With r2SCAN, we obtain for HfZrMnRh in F-43m, No. 216 a reflectance at a wavelength of 450 nm of 54 %, a reflectance at a wavelength of 550 nm of 52 %, a reflectance at a wavelength of 633 nm of 55 % and a reflectance at a wavelength of 650 nm of 56 %.
With r2SCAN, we obtain for Nb4CoSi in P4/mcc, No. 124 a reflectance at a wavelength of 450 nm of 56 %, a reflectance at a wavelength of 550 nm of 59 %, a reflectance at a wavelength of 633 nm of 59 % and a reflectance at a wavelength of 650 nm of 59 %.
With r2SCAN, we obtain for CsCl-type PuRu a reflectance at a wavelength of 450 nm of 55 %, a reflectance at a wavelength of 550 nm of 54 %, a reflectance at a wavelength of 633 nm of 56 % and a reflectance at a wavelength of 650 nm of 58 %.
With r2SCAN, we obtain for NiRhSi in P4/nmm a reflectance at a wavelength of 450 nm of 46 %, a reflectance at a wavelength of 550 nm of 47 %, a reflectance at a wavelength of 633 nm of 46 % and a reflectance at a wavelength of 650 nm of 46 %.
Calculations on CaPt2O6 in P-31m with r2SCAN yield a reflectance at a wavelength of 450 nm of 18 %, a reflectance at a wavelength of 550 nm of 19 %, a reflectance at a wavelength of 633 nm of 13 % and a reflectance at a wavelength of 650 nm of 13 %.
Calculations on TaMoIr6 in P-6m2 with r2SCAN yield a reflectance at a wavelength of 450 nm of 61 %, a reflectance at a wavelength of 550 nm of 60 %, a reflectance at a wavelength of 633 nm of 58 % and a reflectance at a wavelength of 650 nm of 58 %.
With r2SCAN, we obtain for CaMg4 in Immm a reflectance at a wavelength of 450 nm of 79 %, a reflectance at a wavelength of 550 nm of 81 %, a reflectance at a wavelength of 633 nm of 79 % and a reflectance at a wavelength of 650 nm of 78 %.
With r2SCAN, we obtain for Hf2NbAl in P4/mmm, No. 123 a reflectance at a wavelength of 450 nm of 57 %, a reflectance at a wavelength of 550 nm of 53 %, a reflectance at a wavelength of 633 nm of 56 % and a reflectance at a wavelength of 650 nm of 56 %.
Calculations on WRhP2 in P63/mmc, No. 194 with r2SCAN yield a reflectance at a wavelength of 450 nm of 51 %, a reflectance at a wavelength of 550 nm of 46 %, a reflectance at a wavelength of 633 nm of 48 % and a reflectance at a wavelength of 650 nm of 48 %.
Calculations on CaLa2Ir2 in P4/mbm, No. 127 with r2SCAN yield a reflectance at a wavelength of 450 nm of 56 %, a reflectance at a wavelength of 550 nm of 52 %, a reflectance at a wavelength of 633 nm of 55 % and a reflectance at a wavelength of 650 nm of 55 %.
Calculations on V2MoO6 in P42/mnm, No. 136 with r2SCAN+U yield a reflectance at a wavelength of 450 nm of 22 %, a reflectance at a wavelength of 550 nm of 16 %, a reflectance at a wavelength of 633 nm of 14 % and a reflectance at a wavelength of 650 nm of 15 %.
With r2SCAN, we obtain for Ca2Ir2Si2C in C2/m, No. 12 a reflectance at a wavelength of 450 nm of 40 %, a reflectance at a wavelength of 550 nm of 41 %, a reflectance at a wavelength of 633 nm of 44 % and a reflectance at a wavelength of 650 nm of 45 %.